With GGA-PBEsol, we obtain for Ta5Nb3N6 in C2/m a formation energy of -1.1 eV/atom.
Calculations on HfRh6SiP3 in P-6 with r²SCAN yield a lattice parameter along the a axis of 6.971 angstrom and a lattice constant c of 3.682 angstrom.
With GGA-PBEsol, we obtain for a Cu_Co center in L21 MnCo2Al (12.5% Cu substitution) a lattice parameter along the a axis of 5.656 angstrom, an average of the 8 shortest interatomic distances from the doping site of 2.474 angstrom and a relative variation of the volume per atom of 1.653 %.
With r²SCAN, we obtain for the (110) surface of BaZnP in C2/m (11.7 Å film) an electron affinity (EA) of 2.3 eV.